Simulation summary

Within r2SCAN meta-GGA, MnPRh [P-62m] is found to have a density of electronic states g(E) within roughly 0.4 eV on either side of the Fermi level of 0.432 states/eV per atom, an electron spin polarization in an energy window around E_F of -34.75 % and a largest on-site spin moment of 3.636 Bohr magnetons. Re substituting for Ti in 1T-TiSe2 [P-3m1] (11.1% Re) was studied in rev-vdW-DF2, where its density of electronic states g(E) within roughly 0.4 eV on either side of the Fermi level equals 0.462 states/eV per atom.